Computed values

We ran PBEsol+D3 on a neutral aluminum self-interstitial in monoclinic MgAl$_4$O$_7$ (C2/c, #15) (48-atom simulation cell, with respect to the elemental phases) (remark: doubtful: it includes the strain energy of another functional's geometry) and found that its defect formation energy is 3.76 eV.
We ran PET-OMAD-S (machine-learned potential) on tetragonal TaRh (P4/mmm, #123) (remark: without LO-TO splitting) and found that its highest Γ-point phonon frequency is 193 1/cm.